Calculated properties

Al0.3125Ga0.6875As0.625Sb0.375–GaAsSb (50% Sb) heterointerface grown on GaP0.3125Sb0.6875(001) | HSE06 + SOC | conduction band offset (GaAs0.5Sb0.5 relative to Al0.3125Ga0.6875As0.625Sb0.375) -0.183 eV | valence band offset (Al0.3125Ga0.6875As0.625Sb0.375 relative to GaAs0.5Sb0.5) -0.158 eV | calculated band gap E_g of Al0.3125Ga0.6875As0.625Sb0.375 1.056 eV | calculated band gap E_g of GaAs0.5Sb0.5 0.715 eV